compound & system & method & remark & minimum segregation energy over all sites, relative to the most stable bulk W site (negative if bound) [eV] \\
\hline
bcc-W Σ11[1$\bar{1}$0](332) STGB with B impurities & areal solute density 1.06 atoms/nm² & RPBE & the same calculation in r2SCAN missed its lab check & -2.74 \\